Crystal	System	Method	Remark	Result
Al/Ni-terminated NiAl(110) with adsorbed cyclo-C(CC)CCHCHCH	-	r2SCAN+rVV10//rev-vdW-DF2	the same calculation in rev-vdW-DF2 missed its lab check	formation energy referenced to gas-phase CH$_4$ and H$_2$ 10.58 eV
CH$_2$C on the (0001) surface of cobalt	-	rev-vdW-DF2	this method missed its lab check	formation energy referenced to gas-phase CH$_4$ and H$_2$ 2.02 eV
CF3C(O)O adsorbed on Rh(111)	-	rev-vdW-DF2	this method missed its lab check	E$_{form}$ using H$_2$O, CH$_4$, HF and H$_2$ gases as references 3.74 eV
SiH adsorbed on the Si-terminated TiSi(210) surface (b < c < a)	-	rev-vdW-DF2	this method missed its lab check	formation energy referenced to gas-phase SiH$_4$ and H$_2$ -0.16 eV
CCC adsorbed on θ-CuAl$_2$(001) with Al termination	-	optB88-vdW//rev-vdW-DF2	the same calculation in rev-vdW-DF2 missed its lab check; the surface itself rearranges	formation energy referenced to gas-phase CH$_4$ and H$_2$ 5.24 eV
SiHF* on NiSi(010) (Ni/Si termination, cell with b < a < c)	-	optB88-vdW//rev-vdW-DF2	the same calculation in rev-vdW-DF2 missed its lab check	formation energy w.r.t. HF(g) + SiH$_4$(g) + H$_2$(g) -2.19 eV
H_O (one H on an O site) in amorphous In-Ga-Zn oxide with In:Ga:Zn = 1:2:1	mean over 4 sites with 1 In + 1 Ga + 1 Zn around the site, Fermi level at the conduction band minimum, against ½O2 and ½H2	HSE	a learned potential made the glass; not checked against measurements	formation energy of the defect in the +1 charge state 3.09 eV
O-site Cl in amorphous In-Zn mixed oxide ([In]:[Zn] = 1:1)	site-averaged, E$_F$ at the CBM, relative to ½Cl$_2$ and ½O$_2$	DD-PBE0	a learned potential made the glass; not checked against measurements; some sites trap no further electrons	formation energy of the defect in the +1 charge state 1.52 eV
single O$_2$ molecule in an interstitial position in amorphous 2:1 In-Ga oxide	relative to O$_2$ gas with E$_F$ at the conduction band minimum, for a void-adjacent site whose q = 0 configuration is triplet O$_2$ with neither O metal-bound	HSE	a learned potential made the glass; not checked against measurements, and a related check on crystals missed; without dispersion; one site in one model; includes a lasting rearrangement of the glass	formation energy of the defect in the -2 charge state 0.89 eV
O at an interstitial site in amorphous In-Ga oxide (In:Ga = 1:5 at. ratio)	at a site where it rests at charge 0 as a peroxide ion, with O bonded to Ga at 1.97 Å, Ga at 2.01 Å, and O bonded to Ga at 1.95 Å, In at 2.23 Å, Fermi level at the conduction band minimum, against ½O2	HISS	a learned potential made the glass; not checked against measurements, and a related check on crystals missed; a single hole may be bound too weakly; one site in one model	formation energy of the defect in the -1 charge state -0.14 eV
Ru(Me-amd) adsorbed on Ru/Si-terminated CsCl-type RuSi(110)	Me-amd: N,N'-dimethylacetamidinate	RPBE//rev-vdW-DF2	the same calculation in rev-vdW-DF2 missed its lab check	formation energy relative to Ru(s), CH$_4$(g), NH$_3$(g) and H$_2$(g) 6.40 eV
Mo(CH3NCH2)(N(CH3)2)3 adsorbed on Mo(321)	-	rev-vdW-DF2	this method missed its lab check; some starts fell apart, so it may be short-lived	formation energy relative to Mo(s), CH$_4$(g), NH$_3$(g) and H$_2$(g) 4.86 eV